With HSE, we obtain for a C–Si defect pair (C_{O}–Si_{Al}) in sapphire (Al2O3) (charge +2, spin 1/2, about C1 symmetry, nucleus: O with 4 Al at 1.83 to 1.99 Å, 2.51 Å from the atom with the most spin) a ¹⁷O principal hyperfine coupling constant (smallest in magnitude) of -9.26 MHz, a principal component of A(¹⁷O) with the second-largest magnitude of -9.30 MHz, a largest-magnitude principal value of the ¹⁷O hyperfine tensor of -36.9 MHz and a core-polarisation term of the isotropic ¹⁷O HFCC of 7.22 MHz.
Calculations on a Si–vacancy defect pair (Si_{Zr}–Vac_{O}) in m-ZrO2 (charge +1, spin 1/2, on the O site with 3 Zr at a mean 2.09 Å, about C1 symmetry, nucleus: O with 3 Zr at 2.05 to 2.13 Å, 3.49 Å from the atom with the most spin) with HSE (remark: this charge is never the stable one) yield a ¹⁷O principal hyperfine coupling constant (smallest in magnitude) of -5.60 MHz, a principal component of A(¹⁷O) with the second-largest magnitude of -5.81 MHz, a largest-magnitude principal value of the ¹⁷O hyperfine tensor of -16.4 MHz and a core-polarisation term of the isotropic ¹⁷O HFCC of 2.30 MHz.
Calculations on a La–Ta defect pair (La_{Hf}–Ta_{Hf}) in HfO2 in Pca2_1 (charge +1, spin 1/2, about C1 symmetry, nucleus: O with 3 Hf at 2.03 to 2.15 Å, 4.54 Å from the atom with the most spin) with HSE (remark: a lower, rearranged state exists; the electron may be partly the host's own) yield a ¹⁷O principal hyperfine coupling constant (smallest in magnitude) of 0.52 MHz, a principal component of A(¹⁷O) with the second-largest magnitude of 0.60 MHz, a largest-magnitude principal value of the ¹⁷O hyperfine tensor of -10.2 MHz and a core-polarisation term of the isotropic ¹⁷O HFCC of 2.93 MHz.
Calculations on W on Hf's site next to interstitial O in HfZrO4 in Pc (polar orthorhombic phase, Hf and Zr in alternate (001) planes, charge -2, spin 1, about C1 symmetry, nucleus: O with 1 W at 2.08 Å, 2 Zr at 2.13 to 2.30 Å and 1 Hf at 2.24 Å, 2.08 Å from the atom with the most spin) with HSE yield a ¹⁷O principal hyperfine coupling constant (smallest in magnitude) of -0.87 MHz, a principal component of A(¹⁷O) with the second-largest magnitude of -5.09 MHz, a largest-magnitude principal value of the ¹⁷O hyperfine tensor of 5.14 MHz and a core-polarisation term of the isotropic ¹⁷O HFCC of 1.62 MHz.
With HSE, we obtain for a Hf–Zr defect pair (Hf_{La}–Zr_{La}) in hexagonal La2O3 (charge +1, spin 1/2, about Cs symmetry, nucleus: O with 1 Zr at 2.05 Å and 3 La at 2.44 to 2.80 Å, part of the defect, 2.05 Å from the atom with the most spin) (remark: this charge is never the stable one) a ¹⁷O principal hyperfine coupling constant (smallest in magnitude) of -9.32 MHz, a principal component of A(¹⁷O) with the second-largest magnitude of -9.34 MHz, a largest-magnitude principal value of the ¹⁷O hyperfine tensor of -13.6 MHz and a core-polarisation term of the isotropic ¹⁷O HFCC of 0.67 MHz.
With HSE, we obtain for a Ga–Ga defect pair (Ga_{Si}–Ga_{Si}) in quartz (SiO2) in P3_221 (charge -1, spin 1/2, about C1 symmetry, nucleus: O with 1 Si at 1.59 Å and 1 Ga at 1.78 Å, 2.84 Å from the atom with the most spin) a ¹⁷O principal hyperfine coupling constant (smallest in magnitude) of -1.30 MHz, a principal component of A(¹⁷O) with the second-largest magnitude of -1.36 MHz, a largest-magnitude principal value of the ¹⁷O hyperfine tensor of -12.7 MHz and a core-polarisation term of the isotropic ¹⁷O HFCC of 2.80 MHz.
With HSE, we obtain for F on O's site next to Fe on Ga's site in β-Ga2O3 in C2/m (charge +1, spin 5/2, on the O site with 3 Ga at a mean 1.91 Å and the Ga site with 6 O at a mean 2.00 Å, about C1 symmetry, nucleus: O with 3 Ga at 1.87 to 2.12 Å and 1 Fe at 1.98 Å, 1.98 Å from the atom with the most spin) a ¹⁷O principal hyperfine coupling constant (smallest in magnitude) of -8.78 MHz, a principal component of A(¹⁷O) with the second-largest magnitude of -9.31 MHz, a largest-magnitude principal value of the ¹⁷O hyperfine tensor of -19.6 MHz and a core-polarisation term of the isotropic ¹⁷O HFCC of 3.45 MHz.